Computed values

crystal, space group, method, result
monoclinic Ba2AuAl2, C2/c, DFT-r2SCAN, mean Bader basin volume (Ba) 31.4 Å³; mean Bader basin volume (Au) 41.5 Å³; mean Bader basin volume (Al) 25.2 Å³
cubic Fr2AgSbI6, Fm-3m, DFT-HSE06, calculated band gap 0.86 eV